r²SCAN run on cubic Fe4 Mg1 Nb1 [F-43m, #216] finished: imaginary part of the interband dielectric function at 0.5 eV = 62, imaginary part of the interband dielectric function at 0.75 eV = 74, imaginary part of the interband dielectric function at 1 eV = 45, imaginary part of the interband dielectric function at 1.25 eV = 36, imaginary part of the interband dielectric function at 1.5 eV = 38, imaginary part of the interband dielectric function at 2 eV = 26